| formula | space group | functional | result |
|---|---|---|---|
| orthorhombic Ni4 Si4 V3 | Immm | DFT-r2SCAN | shear modulus 102 GPa; Young's modulus 255 GPa; Poisson ratio 0.26; density 6.08 g/cm³; hydrostatic bulk modulus 173 GPa; universal anisotropy index 0.15 |
| monoclinic Co2 Ge4 La3 | C2/m | DFT-r2SCAN | elastic constant (C44) 37.4 GPa; elastic constant (C55) 40.8 GPa; elastic constant (C66) 58.1 GPa; elastic constant (C15) 11.2 GPa; elastic constant (C25) 3.9 GPa; elastic constant (C35) -3.5 GPa |